Simulation summary

Crystal	Symmetry	System	Functional	Remark	Result
AlCdSSb(11-20) surface	R3m	4.3 Å film	N12	-	electron affinity χ 3.01 eV
C7NbZr6	R-3m	neutral vacant C site (site 4 of 4), 42-atom cell	r2SCAN	-	mean radial displacement of the defect's first coordination shell (positive outward) 0.105 Å; greatest distance moved by any host atom 0.105 Å
Ge2MgPdSr	I-4m2	Ag replacing Pd, 1 in 5	MACE-MPA-0 (machine-learned potential)	-	substitutional energy 0.78 eV
YBiV2O8	I-4m2	(100) surface, 7.2 Å film	HSE06	-	electron affinity χ 3.51 eV
Fe8Sn(101) surface	I4/mmm	12.9 Å film	PBEsol	-	surface formation energy 3.01 J m-2
CoIr2Ni	-	(100)-oriented slab, about 7 Å thick, with Ru for the outermost Co	r2SCAN	-	DOS near EF (about ±0.2 eV) 1.071 states/eV per atom; spin polarization near the Fermi level -18.39 %; highest spin moment of any atom 1.918 μ_B
AlBa2Ga3	Fmmm	neutral vacant Ba site (next to 2 Al and 10 Ga), 24-atom cell, from the pure elements	MS1	doubtful: it includes the strain energy of another functional's geometry	E_form 3.04 eV
Nb12Fe2PdRu	Fm-3	-	SevenNet-l3i5 (machine-learned potential)	-	ΔH_mix relative to Nb6FeRu (Pm-3) and Nb6FePd (Pm-3) -2.918 meV atom⁻¹